Computed values

We ran r²SCAN on orthorhombic Cr6VSr4O16 (Imm2) and found that its largest local magnetic moment (spin contribution) is 2.800 Bohr magnetons.
We ran PBE+U on KEuHfWO6 (F-43m) and found that its largest local magnetic moment (spin contribution) is 6.728 Bohr magnetons.
When Rb2Co4O7 (C2/m) is calculated with PBE+U, the largest local magnetic moment (spin contribution) is 2.880 Bohr magnetons.
When orthorhombic CuSeO4 (copper(II) selenate) (Cmcm) is calculated with AM05, the largest local magnetic moment (spin contribution) is 0.621 Bohr magnetons. Measurements on CuSeO4 (Pnma) find an ordered moment of 0.9 μB (for Cu, 7.2 K).
When tetragonal FeTl2GeTe4 (I-42m) is calculated with PBE, the largest local magnetic moment (spin contribution) is 3.003 Bohr magnetons.
We ran PBE on Rb2MnSe2 (Ibam) and found that its largest local magnetic moment (spin contribution) is 4.136 Bohr magnetons.
When triclinic Fe2K14O9 (P1) is calculated with r²SCAN, the largest local magnetic moment (spin contribution) is 3.920 Bohr magnetons.
When rhombohedral HfFe2PbO6 (R32) is calculated with r²SCAN, the largest local magnetic moment (spin contribution) is 4.123 Bohr magnetons.
When monoclinic Ni4ZnO7 (C2/c) is calculated with PBE+U, the largest local magnetic moment (spin contribution) is 2.010 Bohr magnetons.
When a two-dimensional structure of SnVS2Se2 is calculated with PBE (remark: doubtful), the largest local magnetic moment (spin contribution) is 0.877 Bohr magnetons.
When ilmenite-type NiMnO3 (R-3) is calculated with PBE+rVV10L+U, the largest local magnetic moment (spin contribution) is 2.993 Bohr magnetons. In the lab, NiMnO3 (R-3) shows an ordered moment of 2.2 μB (for Mn, neutron diffraction).
We ran B3LYP on K4MoCO6 (C2) and found that its largest local magnetic moment (spin contribution) is 0.885 Bohr magnetons.
We ran r²SCAN on NaFeV2O7 (P2/c) and found that its largest local magnetic moment (spin contribution) is 4.090 Bohr magnetons.
We ran WC on tetragonal Rh2NdAs2 (P4/nmm) and found that its largest local magnetic moment (spin contribution) is 3.229 Bohr magnetons.
We ran PBE on orthorhombic Co2Mg4Ca5 (Pbam) and found that its largest local magnetic moment (spin contribution) is 1.000 Bohr magnetons.
When LaMn5Al7 (C2) is calculated with PBE, the largest local magnetic moment (spin contribution) is 2.620 Bohr magnetons.